[DFT-r2SCAN] RuTeF (P3m1): total magnetic moment per atom = 0.33 μB/atom
[mBEEF] CaMnCr4Se8 (F-43m): total magnetic moment per atom = 1.21 μB/atom
[HISS] monoclinic MnHgSeTe (No. 8): total magnetic moment per atom = 0.00 μB/atom
[HISS] Fe3ZnC (Pm-3m): total magnetic moment per atom = 1.70 μB/atom
[r2SCAN+SOC] trigonal Fe2Al intermetallic (No. 164): total magnetic moment per atom = 1.60 μB/atom
[mBEEF] cubic Ce3CoSn intermetallic (No. 221): total magnetic moment per atom = 0.70 μB/atom
[optB86b-vdW] rhombohedral rubidium cerium sulfide RbCeS2 (No. 166): total magnetic moment per atom = 0.25 μB/atom
[r2SCAN+rVV10] orthorhombic rhenium iron boride ReFeB2 (No. 38): total magnetic moment per atom = 0.56 μB/atom
[HISS] rhombohedral chromium tungsten chloride CrWCl6 (No. 148) (remark: not the ground state): total magnetic moment per atom = 0.00 μB/atom
[DFT-PBEsol] tetragonal DyTi2Co2 intermetallic (No. 139), +1.5% strain applied along the [100] axis: total magnetic moment per atom = 0.97 μB/atom
[DFT-r2SCAN] tetragonal FeRh3Ga2 intermetallic (No. 123): total magnetic moment per atom = 0.73 μB/atom
[HSE03] L12 Fe3Ga (Pm-3m), +1% biaxial strain in the (001) plane: total magnetic moment per atom = 2.10 μB/atom